First-principles data

With r²SCAN+rVV10, we obtain for Ga₃RhSc₂ (space group P6₃/mmc, No. 194) a formation enthalpy of -0.84 eV/atom.
With AM05, we obtain for the point defect La_Ca in CaC₆ (space group P6₃/mmc, No. 194) (1 in 8) (remark: doubtful: it includes the strain energy of another functional's geometry) a substitution energy E_sub of -0.29 eV.
With GGA-PBEsol, we obtain for an AgKF₆(112̄0) slab (space group R3̄m, No. 166) (7.7 Å film) a theoretical energy band gap of 1.52 eV.
With HSE, we obtain for the point defect Hg_Au in Ga₂AuMg₂ (space group C2/m, No. 12) (1 in 6) a density of states within about 0.4 eV of the Fermi energy of 0.262 states/eV per atom.
With DFT-LDA, we obtain for the (10-10) surface of CaVGe3 (space group P63/mmc) (10.6 Å film) (remark: doubtful: it includes the strain energy of another functional's geometry) a specific surface energy of 1.16 J/m2.
With MACE-MPA-0 (machine-learned potential), we obtain for Al₂In₄B₂Sb₅As₃ (space group Imm2, No. 44) a bulk modulus B_0 of 51 GPa.
With GGA-PBEsol, we obtain for the point defect P_As in RaNa₂As₂ (space group I4/mmm, No. 139) (1 in 18) a density of states within about 0.4 eV of the Fermi energy of 0.261 states/eV per atom.
With HSE, we obtain for the point defect Y_Bi in rhombohedral Bi₂Se₃ (1 in 14) a theoretical largest spacing between adjacent energy levels near the Fermi level of 1.159 eV and a theoretical HOMO-LUMO energy gap ΔE_HL of 1.159 eV. When undoped Bi2Se3 (tetradymite, R-3m) is measured, the band gap is 0.27 eV (298 K).